Calculated properties

When In on Sn's site next to Sb on Sn's site in rutile SnO2 [P42/mnm] (charge +1, spin 1/2, about Cs symmetry, nucleus: Sb with 6 O at 1.96 to 2.01 Å, part of the defect, 5.08 Å from the atom with the most spin) is calculated with DD-PBE0 on HSE06 geometries, the electric quadrupole coupling eQV_zz/h of the antimony-121 nucleus is 67.9 MHz and the spin density integrated over the atom's Voronoi cell is 0.000 electrons.